With HSE06, we obtain for Rb2LiRhCl6 in P-3m1 a calculated band gap of 3.3 eV.

Calculations on CaLaMo2O8 in I-4, No. 82 with HSE06 yield a calculated band gap of 1.4 eV.

With HSE06, we obtain for Cu(NO3)2·6H2O in P-1, No. 2 a calculated band gap of 4.5 eV.

With HSE06, we obtain for C5H5N5 in P21/c, No. 14 a calculated band gap of 5.1 eV.